Calculated properties

formula; space group; lab value; method; result
Bi2PbS4; R-3m; Bi2PbS4 (galenobismutite, orthorhombic, Pnma): density = 7.19 g/cm³ (calculated from X-ray cell); DFT (r2SCAN); "D_calc 6.60 g cm⁻³; energy relative to competing phases 21 meV/atom; crystal binding energy relative to isolated atoms 3.22 eV per atom"
Lu6CsSbS11; Pm; -; r²SCAN+rVV10; "D_calc 5.79 g cm⁻³; energy relative to competing phases 33 meV/atom; crystal binding energy relative to isolated atoms 5.43 eV per atom"
Ga12FeY4; Im-3m; -; DFT (PBE); "D_calc 6.50 g cm⁻³; energy relative to competing phases -2 meV/atom; crystal binding energy relative to isolated atoms 3.66 eV per atom; density of states at the Fermi level 0.42 per eV per atom"
OsRb2O4; Amm2; -; DFT (r2SCAN); "D_calc 5.69 g cm⁻³; crystal binding energy relative to isolated atoms 4.55 eV per atom"
β-nickel pyrophosphate; -; density = 4.1698 g/cm³ (β, single crystal, 853 K, X-ray density, high-temperature Weissenberg X-ray); DFT (r2SCAN); "D_calc 4.21 g cm⁻³; crystal binding energy relative to isolated atoms 5.25 eV per atom"
FeCo2Sb3O12; P21212; -; r²SCAN+U; "D_calc 6.23 g cm⁻³; energy relative to competing phases 49 meV/atom"
SrCuF4; I4/mcm; -; DFT (PBE); "D_calc 4.24 g cm⁻³; energy relative to competing phases -11 meV/atom; crystal binding energy relative to isolated atoms 4.37 eV per atom"
MnKCl4; P-1; -; r²SCAN+U+rVV10; "D_calc 2.55 g cm⁻³; energy relative to competing phases 36 meV/atom"